DFT results

When the reaction SiCl2(g) → SiCl2* (addition to dangling bonds; the Si atom bridges the two sites) at the two atoms of the upper terrace's last dimer (bare Si and bare Si) on clean vicinal Si(001)-2×1 with rebonded SB steps (4.73 nm² surface cell) is calculated with r²SCAN+rVV10 (remark: this method missed its lab check on barriers; no saddle was found; the steps were kept buckled, though a level form with spins is lower in some methods), the barrier height with respect to the start of the path is 0.00 eV.
We ran rev-vdW-DF2//r²SCAN+rVV10 on the etch step (*O)3Si(CH3) + H(g) → (*O)3Si(CH2•) + H2(g) (H• taking H) on hydroxylated α-cristobalite SiO₂(101) (4.9 OH/nm², single silanols) (1.63 nm² surface cell) (remark: r2SCAN+rVV10 missed its lab check on barriers; semilocal DFT tends to lower or remove radicals' barriers) and found that its E(TS) − E(adsorbed reactants) is 0.23 eV, its relative TS energy (separated reactants = 0) is 0.14 eV, its reverse barrier height measured from the adsorbed product state is 0.31 eV and its overall energy barrier (largest increase from any state to a subsequent one, including desorption) is 0.23 eV.
We ran rev-vdW-DF2//r²SCAN+rVV10 on the reaction PH3(g) → PH2* + H* (dissociative adsorption) at the two atoms of one dimer (bare Ge and bare Ge) on clean Si(001)-(2×1) with the top three layers replaced by Ge (2.36 nm² surface cell) (remark: r2SCAN+rVV10 missed its lab check on barriers) and found that its surface reaction barrier from the adsorbed reactant, E_act is 0.97 eV, its saddle-point energy relative to the separated reactants is 0.13 eV and its activation energy of the reverse reaction is 1.30 eV.
We ran r²SCAN+rVV10 on the reaction N-H* + N-HfCl3* → (N)2HfCl2* + HCl (later ligand exchange; following N-H* + HfCl4 → N-HfCl3* + HCl; the grafted Hf is bonded to one N and three NH2 of the surface) on β-Si3N4(0001) with 6.0 NH2 and 6.0 NH per nm² (1.50 nm² cell) (remark: this method missed its lab check on barriers) and found that its E_act is 1.23 eV, its activation energy of the reverse reaction starting from the adsorbed products is 0.10 eV and its overall energy barrier including desorption (largest rise from any state to a later one) is 1.55 eV.